Computed values

crystal; symmetry; case; method; remark; result
gas-phase dissociation GaMe2(OSiMe3)⁻ → GaMe(OSiMe3)⁻ + CH3; -; -; ωB97M-V//ωB97X-D3(BJ); not checked against measurements; ΔE_diss(0 K) 1.72 eV
beta-gallia; C2/m; Be_Ga–Cl_O, charge 0, at a 4-fold site of Ga and a 3-fold site of O, Cs symmetry, atom: the defect's Be, with 3 O and 1 Cl as neighbours; r2SCAN; -; "highest local vibrational mode (LVM) frequency with only this atom allowed to move 761 cm⁻¹; middle principal Einstein frequency of the atom with the rest of the lattice held fixed 693 cm⁻¹; single-atom vibrational frequency in the softest direction with all other atoms frozen 458 cm⁻¹"
wet chemical oxidation of the Ga-As bond in GaAs (cluster model Ga(OH)2(H2O)-AsH2) by aqueous H2O2; -; explicit solvation by 3 extra H2O, etchant conc. 1 M, nonconcerted oxidation, alternate mechanism to the lowest found; r²SCAN-D4/SMD//B3LYP-D4; "this method missed its lab check; the metal has fewer neighbors than in many solids, so may react far more easily than its film; the metal may hold too few waters; ωB97M-V's barriers on metals are below measured ones"; Gibbs free energy barrier at 25 °C (largest rise from the reactants or any preceding minimum) 64.2 kJ/mol
gas-phase reaction Hf(CH3O)3Cp + Si(OH)2(OSiH3)2 → Hf(OSi(OH)(OSiH3)2)(CH3O)3 + CpH; -; "second reactant: a molecular model of a geminal silanol; surface modeled: silica"; r²SCAN-D4//ωB97X-D3(BJ); not checked against measurements; Δ‡H at 298 K (singlet PES, referenced to separated reactants) 0.5 kJ/mol
bare amorphous Al2O3; -; "tetrakis(dimethylamido)hafnium adsorbed on a full inhibitor layer of (dimethylamino)trimethylsilane (bound by SiMe3(NMe2) → SiC4H12N* + CH3*; 0.9 per nm²), 1.11 nm² cell, gas at 10 Pa"; transition-state theory on optB88-vdW//r²SCAN+rVV10; "not checked against measurements; one patch of a glass that a learned potential made; with estimated vibrations"; log₁₀ of the equilibrium fractional surface coverage of the undissociated molecule at 250 °C, reactions excluded -2.5
pristine anatase TiO2(101); -; reaction MoO2Cl2 → MoO2Cl* + Cl* (dissociative adsorption), surface supercell of 1.16 nm²; r²SCAN+rVV10; -; "zero-point energy correction to the activation energy from the adsorbed state 0.00 eV; zero-point correction to ETS, with the separated reactants as the zero of energy 0.01 eV; zero-point energy correction to the adsorption energy before reaction 0.01 eV; zero-point vibrational contribution to the energy of reaction, with the separated reactants as the zero of energy and the product as the final state 0.03 eV"
YPd2Si2; I4/mmm; DFT-r2SCAN optimised crystal structure; r²SCAN + Boltzmann transport with a constant relaxation time; this method missed its lab check on Hall coefficients for a constant mean free path; "initial slope dρ_H/dB of the ordinary Hall resistivity for B ∥ a at 295 K (negative if electron-like) 1.02 ×10⁻¹⁰ m³/C; weak-field ordinary Hall constant at 295 K for a c-axis field (positive if hole-like) -1.22 ×10⁻¹⁰ m³/C; ordinary RH at 295 K (low-field limit, directional average, negative if electron-like) 0.270 ×10⁻¹⁰ m³/C"
monolayer MoSe2 with an adsorbed Cu_4 cluster; -; without surface reaction; rev-vdW-DF2; the same calculation in r2SCAN+rVV10 missed its lab check; energy of the heaped or upright form less the flat-lying form 0.01 eV
HCOO* → CO2* + H* on Rh(111) precovered with 6.0 CO/nm²; -; A = 1.01 nm²; rev-vdW-DF2; not checked against measurements; energy of reaction with all species adsorbed separately 0.07 eV
(110) surface of ZnF2; -; reaction Zn(py)* + pyridine(g) → Zn(py)2* (py = pyridine) at a top Zn atom (originally bonded to 5 F), cell area 1.65 nm²; r²SCAN+rVV10; "not checked against measurements; a state may be metastable"; reaction energy of the ligand's uptake -0.59 eV
indium gallium zinc oxide; P2/m; v_O–v_Zn, Ga and Zn ordered in rows, charge +1, spin 1/2, on the O site with 2 Ga and 2 Zn at a mean 1.99 Å, about C1 symmetry, nucleus: Ga with 4 O at 1.84 to 1.96 Å, 3.84 Å from the atom with the most spin; HSE06; the sign means little, as η is near 1; "CQ(⁶⁹Ga) 20.6 MHz; EFG asymmetry parameter η 1"
bare Cu(111); -; "C atom (bonded to H, C and N; one of 2 alike) of intact adsorbed 1,3-dimethylimidazol-2-ylidene, coverage 1.14 per nm²"; r²SCAN on r²SCAN+rVV10 geometries; "the hole is probably overscreened in this small cell; a charge-transfer final state, so the main line may lie higher"; "Bader charge on C in the core-hole state, including the charge of the hole -0.83 e; adsorbate Bader electron gain in the core-hole state (overstates charge transfer) 0.74"
4H-carborundum; P63mc; Fe_Si, 4H polytype, charge 0, spin 2, on the hexagonal site of Si, about Cs symmetry, nucleus: C with 3 Si at 1.87 to 1.90 Å and 1 Fe at 1.98 Å, 1.98 Å from the atom with the most spin, mean of 2 alike; DD-PBE0 on HSE06 geometries; -; "¹³C Fermi contact term a -3.88 MHz; dipolar ¹³C hyperfine coupling constant T (A∥ = a_iso + 2T) -2.52 MHz; N↑ − N↓ in the atom's Voronoi cell -0.042 electrons"
initially bare wurtzite ZnO(10-10) with 0.7 O per 100 Å² each replaced by 2 F; -; reaction O(surface) + F2(g) → 2 F(surface) + 1/2 O2(g), cell area 1.34 nm²; HSE06//r²SCAN+rVV10; not checked against measurements; ΔEr averaged over coverage from 0 to this value -4.74 eV
gas-phase reaction AlCl2(NHtBu) → AlCl2(NH2) + Me2C=CH2; -; -; transition-state theory on ωB97M-V//PBE0-D3(BJ); not checked against measurements; "log10 k_uni (s⁻¹) in the high-pressure limit at 200 °C -19.5; log10 k_uni (s⁻¹) in the high-pressure limit at 300 °C -13.6; log10 k_uni (s⁻¹) in the high-pressure limit at 400 °C -9.4"
Si2Cl6 + chlorinated monoclinic HfO2(-111) system with 2.3 terminal and 6.9 bridging Cl per nm²; -; not dissociated, surface concentration 0.76E14 cm-2; r²SCAN+rVV10; -; "adsorbate charge state from Bader charge analysis (net charge, electron gain negative) 0.00 e; vacuum energy level shift on adsorption 0.01 eV"